SnSi5C6 [#21], carbon-site nitrogen (next to 4 Si), 1 of 12 replaced
functional: r2SCAN meta-GGA
lattice constant a: 4.459 Å
cell length b: 13.32 Å
c-axis lattice parameter: 4.461 Å
mean dopant-site bond length (CN = 4): 1.937 Å
relative change in volume per atom: -0.884 %

Pt2S3Se, atomically thin sheet
functional: HSE06 hybrid DFT
lattice constant a: 3.559 Å
cell length b: 12.32 Å
thickness t measured between outermost atomic centres: 2.893 Å

SrScPd2Al [#119]
functional: r2SCAN meta-GGA
lattice constant a: 4.294 Å
c-axis lattice parameter: 11.80 Å

CdZnSSe [#115], zinc-site mercury (next to 4 S), 1 of 8 replaced
functional: r2SCAN meta-GGA
lattice constant a: 4.090 Å
c-axis lattice parameter: 11.68 Å
mean dopant-site bond length (CN = 4): 2.569 Å
relative change in volume per atom: 1.773 %